DFT results

1. O vacancy near the interface of a-Al2O3 on ML MoS2, 4.4 Å deep in the a-Al2O3 layer measured from interface 1, bonded to 3 Al: HISS (remark: one site in one model; shallow levels aren't counted; includes a wider rearrangement of the stack; a lower structure may be missing) lowest-energy charge state throughout the monolayer MoS2 gap 2 e